r2SCAN meta-GGA gives the neutral magnesium vacancy (V_{Mg}) (site 2 of 3) in Mg3S2Se (space group Cc, no. 9) (periodic cell with 72 atoms) a mean outward relaxation of the nearest neighbours around the defect of 0.098 angstrom and a maximum host-atom displacement Δr_max of 0.168 angstrom.
r2SCAN meta-GGA gives the neutral silver vacancy (V_{Ag}) (next to 2 Ag, 4 Al and 6 Zn) in Ag3Zn4Al2 (space group C2/m, no. 12) (periodic cell with 36 atoms) a mean outward relaxation of the nearest neighbours around the defect of -0.082 angstrom and a maximum host-atom displacement Δr_max of 0.126 angstrom.
r2SCAN meta-GGA gives a neutral vanadium-on-zirconium antisite defect in HfZrV4 (space group F-43m, no. 216) (periodic cell with 24 atoms) a mean outward relaxation of the nearest neighbours around the defect of -0.091 angstrom and a maximum host-atom displacement Δr_max of 0.117 angstrom.
r2SCAN+D3(BJ) gives a neutral S vacancy (site 2 of 3) in Zr2TiS6 (space group P-3m1) (36-atom cell) a mean outward relaxation of the nearest neighbours around the defect of 0.047 angstrom and a maximum host-atom displacement Δr_max of 0.151 angstrom.
DFT (PBEsol) gives a neutral gadolinium-on-copper antisite defect (Gd_{Cu}) in GdCu2O4 (space group I41/a, no. 88) (periodic cell with 28 atoms) a mean outward relaxation of the nearest neighbours around the defect of 0.233 angstrom and a maximum host-atom displacement Δr_max of 0.292 angstrom.
r2SCAN meta-GGA predicts that the neutral gallium vacancy (V_{Ga}) (site 1 of 3) in InGa5AsSb5 (space group P2, no. 3) (periodic cell with 24 atoms) has a mean outward relaxation of the nearest neighbours around the defect of -0.195 angstrom and a maximum host-atom displacement Δr_max of 0.391 angstrom.
r2SCAN meta-GGA gives a neutral Al vacancy (site 3 of 5) in GaAl7N8 (space group Amm2) (48-atom cell) a mean outward relaxation of the nearest neighbours around the defect of 0.144 angstrom and a maximum host-atom displacement Δr_max of 0.339 angstrom.
r2SCAN meta-GGA predicts that a neutral cobalt-on-gallium antisite defect (Co_{Ga}) (8-fold site) in FeCo4Ga3 (space group P4/mmm, no. 123) (periodic cell with 32 atoms) has a mean outward relaxation of the nearest neighbours around the defect of -0.015 angstrom and a maximum host-atom displacement Δr_max of 0.025 angstrom.